Compound, Symmetry, Theory, Formation energy [eV atom⁻¹]
Ca₂CuAl₃, R3̄m, r2SCAN+SOC, -0.32
PbCdSnTe₃, P3m1, DFT-PBEsol, -0.30
AuBiO₂, C2/m, SevenNet-0 (machine-learned potential), -0.79
Cd3Hg2Se5, R3m, PBEsol+D3, -0.39
In₃AlSbAs₃, Pm, DFT (r2SCAN), -0.38
ZnIn2S2Se2, P1, r2SCAN+SOC, -0.79
Hg₃Zn₄Te₇, I4̄m2, DFT-PBEsol, -0.27
Ta₃Co₄Rh, Cmmm, hybrid DFT (HSE06), 0.04
GaAlPN, P4̄m2, DFT-PBEsol, -0.52
MgCo3Al2, P4/mmm, DFT (LDA), -0.32
Hg4SSe3, Pmmm, hybrid DFT (HSE06), -0.07
Ga₄PBi₂Sb, R3m, PET-OMAD-S (machine-learned potential), -0.03